Calculated properties

According to evGW0@r2SCAN, the point defect P_N (next to 3 Sc and 3 Y) in YSc₄InN₆ (P3̄m1, #164) (1 in 18) has a calculated max. energy gap near E_F of 0.812 eV and a calculated energy of the lowest unoccupied state relative to the highest occupied state of 0.812 eV.
At the HSE06 level, InSnVBr₆ (P312, #149) shows a calculated max. energy gap near E_F of 2.186 eV, a calculated energy of the lowest unoccupied state relative to the highest occupied state of 0.530 eV and a maximum spin magnetic moment on a single atom of 2.572 Bohr magnetons.